Simulation summary

With optB88-vdW//rev-vdW-DF2, we obtain for the reaction BH3* → BH2* + H* on Rh(111) precovered with 1.9 acac per nm² (1.57 nm² cell, acac: acetylacetonate) (remark: the same calculation in rev-vdW-DF2 missed its lab check on clean surfaces' barriers; the clean surface's cell may differ in width) a change in apparent activation energy relative to the clean surface, both measured from the gas phase of 0.11 eV.
Calculations on the Va_B-H_i complex in c-BN (charge +1, spin 3/2, about C3v symmetry, nucleus: H with 1 N at 1.03 Å, part of the defect, 2.04 Å from the atom with the most spin) with HSE06 (remark: a state with opposed spins is lower; not HSE06's ground state) yield a weakest principal component of the ¹H hyperfine interaction of 6.39 MHz, a ¹H principal hyperfine coupling constant (intermediate in magnitude) of -7.65 MHz and a strongest principal component of the ¹H hyperfine interaction of -7.65 MHz.
Calculations on an S vacancy with added H near the interface of amorphous HfO2 on monolayer WS2 (1.5 Å into the monolayer WS2 from interface 1) with HSE06+D3(BJ) (remark: one site in one model; one charge is only metastable; the passivant doesn't stay bonded at the defect; its depth differs with its charge; this method missed its lab check) yield a defect level (-1/-2) above the valence band edge of monolayer WS2 of 2.26 eV.
With PBE0-D3(BJ)//ωB97X-D3(BJ), we obtain for the reactant complex of the gas-phase protolysis Ti(CH3)Cl3 + CH3OH → Ti(CH3O)(CH3)Cl2 + HCl (singlet) (remark: not checked against measurements) an enthalpy at 298 K with respect to the infinitely separated reactants of -40.9 kJ mol⁻¹.
Calculations on near-interfacial V_O in an amorphous ZrO2/Al2O3 bilayer, both layers amorphous (0.6 Å into the amorphous ZrO2 from interface 1) with TASK (remark: one site in one model; shallow levels aren't counted; a lower structure may be missing) yield a q(E_F = E_VBM), a-ZrO2 of 2 e and a most stable charge state when E_F lies at the CBM of a-ZrO2 of 0.00 e.
Calculations on the surface reaction TiI4(ads) + SiCl3(ads) → TiI3(ads) + SiCl3I(ads) on Si/Ti-terminated Ti5Si3(0001) with optB88-vdW//rev-vdW-DF2 (remark: the same calculation in rev-vdW-DF2 missed its lab check; the program warned about an electronic state; the barrier may be too low, as DFT didn't follow the whole path) yield an E_a relative to separately adsorbed reactants of 1.51 eV.
With HSE06-D3(BJ)//r2SCAN+rVV10, we obtain for the etch step (*Ge)(*Si)(*SiH)Ge(OH) + H2O(g) → (*Ge)(*SiH)Ge(OH)2 + *SiH (H2O breaking the Ge-Si back bond) on (100) surface of Si0.5Ge0.5 in the 2×1 reconstruction with one H at each end of every dimer (at the Ge that starts bonded to O at 1.81, Si at 2.40, Si at 2.48 and Ge at 2.45 Å, whose 2.40 Å bond breaks, 1.22 nm² cell) (remark: its k-points omit Γ, so the gap may be too wide; one random arrangement of the alloy) a computed thin-slab energy gap before the reaction step, taking surface states into account of 2.04 eV, a HOMO level of the slab before the etch step (E_vac = 0) of -5.27 eV, a slab conduction band minimum (CBM) including surface states, relative to vacuum, before reaction of -3.23 eV, a computed E_gap (thin slab, incl. surface states, TS) of 1.85 eV and a computed band gap of the thin slab with adsorbed products, including surface states of 2.16 eV.
With r2SCAN molecular dynamics, we obtain for a primary Al recoil in cubic AlSb [F-43m] (bonded to 4 Sb, 144-atom cell at 0 K, kicked about 3° off [100], 53° from pointing at a bonded neighbour, on a line that passes 2.0 Å from the Sb atom 4.7 Å ahead, one trajectory after a recoil of 14.3 eV) a kinetic energy of the primary knock-on atom at 406.83 fs of 0.04 eV, a kinetic energy of the primary knock-on atom at 608.71 fs of 1.11 eV and a kinetic energy of the primary knock-on atom at 912.68 fs of 0.10 eV.
Calculations on the H_i defect in rhombohedral Bi2Se3 (with the pure elements as reservoirs) with r2SCAN+rVV10 with HSE06 band edges (remark: a lower state may be missing; not checked against measurements) yield a formation energy for E_F in the middle of the band gap of 0.41 eV and a preferred defect charge q with the electron chemical potential at mid-gap of 1 e.
With PBEsol, we obtain for a single Co adatom on Cu(100) with Zn in a quarter of its top layer (remark: not checked against measurements; the added element's arrangement is assumed) a lowest hopping diffusion barrier of 0.823 eV and an activation energy for adatom exchange with a surface atom of 0.691 eV.
With PBEsol, we obtain for As at the Σ3 (112)[1-10] symmetric tilt grain boundary in bcc Mo (one solute atom per 0.73 nm²) (remark: the same calculation in r2SCAN missed its lab check) a ΔE_seg for the most stable segregation site, bulk Mo substitutional reference (negative = attractive) of -0.34 eV.
With r2SCAN ΔSCF on r2SCAN+rVV10 geometries, we obtain for a Si atom (in H3O2Si; bonded to 2 H and O, and to O of the surface) of the adsorbed product of the step O-SiH3* + H2O2 → O-SiH2(OOH)* + H2 (earlier: SiH3(NiPr2) binds at O-H and loses NiPr2 as HNiPr2) on α-cristobalite SiO2 (101) with silanol number α_OH = 4.9 nm⁻² (single silanols) (coverage 0.61 per nm²) (remark: its lab check passed, but had no case like this; the product may have lower forms) a BE(Si 2p3/2) relative to E_vac of the surface prior to adsorption (single-line experimental calibration) of 107.80 eV, a Si 2p3/2 CLS relative to the substrate component of -0.84 eV, a ΔBE_initial(Si 2p3/2) vs. substrate peak of -0.93 eV and a relaxation contribution to the Si 2p3/2 chemical shift with respect to the substrate peak of 0.09 eV.
Calculations on perovskite BaTiO3:C (1 C_Ti per 8 f.u.) (stress-free, space group R3m, pseudocubic axes a ≤ b ≤ c, single domain at 0 K and fixed strain) with LDA (remark: the same calculation in r2SCAN+rVV10 missed its lab check; functionals give different forms of the perovskite cell; seems to include a switch that may be irreversible; the cell is polar, so this may be a frozen ferroelectric's response) yield a c-axis large-signal dielectric constant κ for a ±1 MV/cm field swing of 149, a polarization change ΔP from 0 to 1 MV/cm along the stiffer of the ±c directions of 4.53 μC/cm², a U_stored (1 MV/cm, E ∥ c, stiffer polarity) of 2.08 J/cm³, a P_ind (1 MV/cm, c axis, softer polarity) of 21.63 μC/cm² and an energy stored per unit volume at 1 MV/cm with the field along c in the more easily polarised sense of 9.06 J/cm³.
Calculations on a Mg atom (bonded to 7 C, and to As of the surface) of intact adsorbed MgCp2 on clean GaAs(110) surface (coverage 0.74 per nm²) with r2SCAN ΔSCF on r2SCAN+rVV10 geometries (remark: its lab check passed, but had no case like this; partly dissociated, with a bond stretched by over 18%; its calibration, in a metal, may not carry over) yield a BE(Mg 2p3/2) relative to E_vac of the surface prior to adsorption (single-line experimental calibration) of 55.63 eV.
Calculations on substitutional B on the Si site at a pure-edge threading dislocation (b = a) in hexagonal SiC [P63mc] (4H polytype, Burgers vector 1/3⟨11-20⟩, line along [0001], glide plane (1-100), lowest core structure found, one defect per 10.1 Å of line) with HSE06 on r2SCAN geometries (remark: not checked against measurements) yield a stable q (core site, E_F − E_V = E_g/2) of -1 e, a thermodynamically stable defect charge state in bulk, midgap Fermi level of -1 e, a charge transition level ε(0/-1) at the dislocation core, relative to the bulk VBM of 1.36 eV and a charge transition level ε(0/-1) in the bulk, relative to the VBM of 0.15 eV.
Calculations on gaseous IrCl(NH2) (name: amidochloroiridium) with G0W0@ωB97X-D3(BJ)//ωB97X-D3(BJ) (remark: not checked against measurements; a ground state's spin is unsure) yield a binding energy of occupied level 7, counted from the highest, with levels of like energy grouped of 10.5 eV, a binding energy of occupied level 8, counted from the highest, with levels of like energy grouped of 11.4 eV, a binding energy of occupied level 9, counted from the highest, with levels of like energy grouped of 11.4 eV, a binding energy of occupied level 10, counted from the highest, with levels of like energy grouped of 12.0 eV, a binding energy of occupied level 11, counted from the highest, with levels of like energy grouped of 12.3 eV and a binding energy of occupied level 12, counted from the highest, with levels of like energy grouped of 13.0 eV.
With r2SCAN, we obtain for an In atom (bonded to 6 O; 2.60 Å from the defect) at interstitial H (charge +1; as a hydroxyl; nearest metals In at 2.5 Å, In at 2.6 Å, In at 2.6 Å, In at 2.7 Å and In at 3.2 Å) in amorphous In-Ga-Zn oxide (In:Ga:Zn = 10:1:1) (remark: not checked against measurements; a learned potential made the glass; without the cell's charged background, about 0.2 eV higher per unit of positive charge; with the core hole its sign may differ) an In 1s binding energy shift without final-state effects, relative to the In average in the defect-free film of 0.07 eV and a defect-induced initial-state shift in the In 1s binding energy of the same atom of 0.02 eV.
With LAK on r2SCAN geometries, we obtain for an In atom (bonded to 6 O; 3.80 Å from the defect) at an O vacancy holding one H (charge -1; as H on metal; the missing O was bonded to 1 In and 2 Ga; nearest metals In at 1.8 Å, Ga at 1.8 Å, Ga at 2.4 Å, Zn at 2.8 Å and In at 2.9 Å) in amorphous In-Ga-Zn oxide (In:Ga:Zn = 2:3:1) (remark: such values missed their lab check, which had only other elements; a learned potential made the glass; metals trap two of the electrons, and in HSE06 such forms are almost never as stable as charge +1) an indium-115 quadrupolar coupling C_Q of -254 MHz.
With r2SCAN-D4//ωB97X-D3(BJ), we obtain for the product complex of the gas-phase protolysis RuCp2 + CH3SH → Ru(CH3S)Cp + CpH (singlet) (remark: not checked against measurements) an enthalpy at 298 K with respect to the infinitely separated reactants of 55.9 kJ mol⁻¹.
Calculations on gaseous ZnCl(NEt2) (name: chloro(diethylamido)zinc) with G0W0@ωB97X-D3(BJ)//ωB97X-D3(BJ) (remark: not checked against measurements) yield a binding energy of occupied level 8, counted from the highest, with levels of like energy grouped of 14.1 eV, a binding energy of occupied level 9, counted from the highest, with levels of like energy grouped of 14.8 eV, a binding energy of occupied level 10, counted from the highest, with levels of like energy grouped of 15.5 eV, a binding energy of occupied level 11, counted from the highest, with levels of like energy grouped of 16.0 eV, a binding energy of occupied level 12, counted from the highest, with levels of like energy grouped of 16.2 eV and a binding energy of occupied level 13, counted from the highest, with levels of like energy grouped of 17.5 eV.
Calculations on an unsupported Ø 0.56 nm nanowire with [2-1-10] axial orientation, made of trigonal Cu2Al3 [P-3m1] (7 atoms per repeat, as Al4Cu3) with PBEsol on rescaled r2SCAN geometries (remark: this method missed its lab check on elements' work functions) yield a Φ of 4.27 eV.
Calculations on the etch step SF4(g) → F (on 3 La) + SF3 (on 2 La and 1 O), with the surface's La-O formed (SF4 breaking its S-F bond) on bare hexagonal La2O3(0001) (1.20 nm² cell) with r2SCAN+rVV10 yield a HOMO level of the slab before the etch step (E_vac = 0) of -5.80 eV, a slab conduction band minimum (CBM) including surface states, relative to vacuum, before reaction of -1.34 eV and a change Δp in the outward component of the cell's electric dipole moment from the starting surface to the final state with products adsorbed of -0.58 e Å.
Calculations on an SnS-type monolayer of SnSiSeTe (Si and Se above, Sn and Te below) (in a form with no polar shift, on the polar form's lattice) with HSE06 on r2SCAN+rVV10 geometries (remark: not checked against measurements) yield a total energy minus that of the polar form of 928.56 meV per 4-atom cell.
Calculations on Ni substituting for Al at the (112)[1-10] symmetric tilt grain boundary in θ-CuAl2 (1.21 solute atoms per nm²) with PBEsol (remark: not checked against measurements; may include another fault beside the boundary; a lower structure may exist) yield a segregation energy relative to the equivalent site in bulk CuAl2 (negative if bound), most stable site of -1.00 eV.
With r2SCAN ΔSCF on r2SCAN+rVV10 geometries, we obtain for a C atom (bonded to H, 2 C and Ni; one of 4 alike) of intact adsorbed NiCp2 on adsorbate-free Ru(0001) (coverage 0.99 per nm²) (remark: its lab check passed, but had no case like this; partly dissociated, with a bond stretched by over 18%) an E_B(C 1s) (E_F = 0, calibrated to one experimental line) of 284.21 eV.
Calculations on the reaction Al* + F* + HI(g) → AlI* + HF(g) at a top Al atom (originally bonded to 6 F) on α-AlF3(01-12) at its sixfold site (1.92 nm² cell) with HSE06-D3(BJ)//r2SCAN+rVV10 (remark: not checked against measurements) yield an energy change on ligand uptake of 0.31 eV.
With LC-ωPBE-D3(BJ)/SMD//B3LYP-D4, we obtain for aqueous-phase Si–N bond breaking by HF in silicon nitride modeled by the Si(OH)3-NH2 cluster (2 further explicit waters, etchant at 1 mol/L, associative path) (remark: this method missed its lab check; the change with temperature is unreliable; ωB97M-V's Si-N barriers are far below those from measured etch rates) a log10 of the Eyring rate constant per bond (s⁻¹) at 80 °C and 1 M etchant of 8.2.
Calculations on AlAs (F-43m) with Ge on 3.12% of the As sites (6.8×10²⁰ cm⁻³) (periodic array of neutral dopants, at the undoped r2SCAN lattice, no spin-orbit coupling) with TASK on r2SCAN geometries (remark: not checked against measurements) yield a hole–dopant scattering potential (rms matrix element × cell volume) for states 0.55 Å⁻¹ apart and 0.17 eV from the band edge of 130 eV Å³.
With r2SCAN, we obtain for anatase TiO2 (I41/amd) with Sb on 6.25% of the Ti sites (1.8×10²¹ cm⁻³) (periodic array of neutral dopants, at the undoped r2SCAN lattice, no spin-orbit coupling) (remark: not checked against measurements) a ratio of doped to pristine band group velocity at the Fermi level, with supercell folding corrected for of 0.97, a Fermi-surface spectral weight of the unfolded band of 90 %, a Sb band character at E_F of 0.2 % and a percentage contribution of the replaced atom to the undoped band at the Fermi level of 6.0 %.
With ωB97M-V//ωB97X-D3(BJ), we obtain for the gas-phase dissociative electron attachment e⁻ + Hf(OMe)4(PMe3) → Hf(OMe)3(PMe3)⁻ (as loosely held pieces) + OCH3 (remark: not checked against measurements) a 0 K thermochemical limit for the reaction of 4.93 eV.
With rev-vdW-DF2, we obtain for F at a subsurface interstitial site of the C54-phase TiSi2(131) surface terminated by both Si and Ti (axes a < b < c, 1.4 F atoms/nm², most stable site up to 2.15 Å deep) (remark: a host atom moved far off its site; metastable, as a structure with a displaced host atom lies lower) a signed vertical distance of F above the clean slab's top atoms of -0.90 Å, a closest fluorine–silicon contact distance of 1.97 Å, a closest fluorine–titanium contact distance of 2.04 Å and a partial charge on F from Bader analysis of -0.87 e.
Calculations on the band of the bend of NH bonded to Hf and Si (mixed with the motion of the slab's own bonds; one mode per cell) at the reacting site before the step N-Hf(NH2)(NMe2)2* + NH3 → N-Hf(NH2)2(NMe2)* + HNMe2 (earlier: Hf(NMe2)4 binds at N-H and loses NMe2 as HNMe2, then NH3 replaces the grafted group's NMe2 with NH2, releasing HNMe2) on (0001)-oriented β-Si3N4 with 6.0 NH2 and 6.0 NH surface species per nm² (1.5 nm² cell) with r2SCAN+rVV10 (remark: not checked against measurements) yield an IR intensity per cell with the field normal to the surface of 150 km/mol.